We ran HSE06-D3//r2SCAN+rVV10 on SiMe3Cl adsorbed on fluorinated bixbyite Y2O3(111), with 3.1 bridging F per nm² (coverage 0.52 per nm², reacted: split into SiC3H9 (on O) and Cl (on Y), 1 Si-Cl bond opened) (remark: not checked against measurements; other products may be lower) and found that its adsorption energy of the reacted state relative to the gas-phase molecule (negative if exothermic) is -2.29 eV.
We ran GGA-PBEsol on randomly placed Al atoms on Ti sites in TiAl (space group P4/mmm) (11.8 per 100 lattice sites, or 24% of the Ti sites) and found that its density of states at the Fermi level is 0.64 states/(eV atom).
We ran PBEsol ΔSCF on r2SCAN+rVV10 geometries on a Zn atom (bonded to 2 Cl, and to 2 O of the surface) of intact adsorbed ZnCl2 on bare amorphous InGaZnO4 (coverage 0.86 per nm²) (remark: not checked against measurements; one small patch, and a learned potential made the glass) and found that its XPS chemical shift of Zn 2p3/2 vs. Zn bonded to 2 Cl in ZnCl$_{2}$(g) is -2.47 eV.
When gaseous Ru(PF3)3 (name: tris(trifluorophosphine)ruthenium) is calculated with ωB97M-V//ωB97X-D3(BJ) (remark: a ground state's spin is unsure), the Ru 4d character of the vertically ionized orbital is 65 %, the P 3p character of the vertically ionized orbital is 14 %, the P 3s character of the vertically ionized orbital is 9 %, the F 2p character of the vertically ionized orbital is 6 %, the contribution from outside the free atoms' occupied shells to the orbital emptied by vertical ionisation is 4 % and the hole-orbital RMS radius (vertical ionisation) is 1.6 Å.